Task: estimate the GGA-PBEsol result for Ca2Cu2AsSb (space group P-6m2) (+2.4% biaxial (10-10) strain at constant perpendicular cell length).
Answer: density of states N(E) averaged over approximately EF ± 0.2 eV 0.177 states/eV per atom, strain energy 10.28 meV atom⁻¹ and avg. in-plane stress (+ = tension) 3.096 GPa

Task: estimate the DFT-LDA result for CrFeCoPb (space group F-43m).
Answer: density of states N(E) averaged over approximately EF ± 0.2 eV 0.960 states/eV per atom, average band velocity magnitude at EF 1.388 10⁵ m/s, degree of spin polarisation around EF 88.26 % and largest local magnetic moment (spin contribution) 1.844 μB

Task: estimate the WC result for Zr5Ru3 (space group P4/mmm) (-2.25% uniaxial strain along [110], other dimensions held).
Answer: density of states N(E) averaged over approximately EF ± 0.2 eV 0.705 states/eV per atom

Q: What does SCAN+rVV10 give for Y2SiSe (space group I41/amd)?
A: The density of states N(E) averaged over approximately EF ± 0.2 eV is 0.144 states/eV per atom.

Task: estimate the HSE12s result for dhcp palladium (space group P63/mmc) (ε_[11-20] = +1.6%, uniaxial).
Answer: density of states N(E) averaged over approximately EF ± 0.2 eV 1.066 states/eV per atom, average band velocity magnitude at EF 4.232 10⁵ m/s, strain energy -19.80 meV atom⁻¹ and stress along the uniaxial loading direction (positive for tension) -3.464 GPa

Q: What does DFT-LDA give for ordered Sn0.125Ge0.625Si0.25 (space group Pmm2)?
A: The density of states N(E) averaged over approximately EF ± 0.2 eV is 0.023 states/eV per atom.

Task: estimate the WC result for Co3Al (space group Fm-3m).
Answer: density of states N(E) averaged over approximately EF ± 0.2 eV 1.186 states/eV per atom, average band velocity magnitude at EF 2.245 10⁵ m/s, degree of spin polarisation around EF -65.09 % and largest local magnetic moment (spin contribution) 1.704 μB

Q: What does r²SCAN give for Ni8Sn (space group I4/mmm) (biaxially strained by +3% in the (001) plane)?
A: The density of states N(E) averaged over approximately EF ± 0.2 eV is 1.139 states/eV per atom, the degree of spin polarisation around EF is -67.20 %, the largest local magnetic moment (spin contribution) is 0.663 μB, the strain energy is 13.97 meV atom⁻¹ and the avg. in-plane stress (+ = tension) is 5.943 GPa.